DFT results

[r2SCAN+rVV10] BaCuSe2 in P4/nmm: colour CIELAB (b*) = -7
[r2SCAN] InAu2Er2 in #127: colour CIELAB (b*) = 8
[r2SCAN] Pt2Co in #63: colour CIELAB (L*) = 86, colour CIELAB (a*) = 1, colour CIELAB (b*) = 3, colour CIELAB (C*) = 3
[r2SCAN] Heusler Co2MnSi in Fm-3m: colour CIELAB (a*) = 3